Calculated properties

Formula	Case	Functional	Remark	C_Q (e²qQ/h) of ¹⁷O [MHz]
amorphous Ga-Zn oxide (Ga:Zn = 1:2)	O atom (bonded to 4 Zn at 1.87 to 2.06 Å), defect-free, quenched sample 4	LAK on r2SCAN geometries	such values missed their lab check; a learned potential made the glass	-2.59